Simulation summary

Within PBE+D3, Br incorporated on the S sublattice in Ga4 S1 Se2 Te1 (P3m1, #156) (1 out of 4) (remark: doubtful: it includes the strain energy of another functional's geometry) is found to have a substitution energy of 0.77 eV.
Within PET-OMat-S (machine-learned potential), Sb incorporated on the Te sublattice (site 3 of 3) in Mo2 Se1 Te3 (P3m1, #156) (1 out of 12) (remark: doubtful: it includes the strain energy of another functional's geometry) is found to have a substitution energy of 0.89 eV.